Computed values

ZrIr2Zn in #123 by SevenNet-0 (machine-learned potential) -> atomic volume 16.0 Å³/atom
GeSi3 in #156 by PET-MAD-S 1.6 (machine-learned potential) -> average lattice thermal conductivity at room temperature 83.20 W/m·K, lattice contribution to the thermal conductivity normal to the c axis at room temperature 92.74 W/m·K, lattice thermal conductivity parallel to c (300 K) 64.11 W/m·K, mean κ_lat of the monoisotopic crystal at room temperature 94.22 W/m·K; vs observed: Si0.75Ge0.25 (alloy, amorphous): thermal conductivity 0.76 W/(m K) (298 K, cross-plane, sputtered film), thermal conductivity 0.76 W/(m K) (film, differential 3-omega)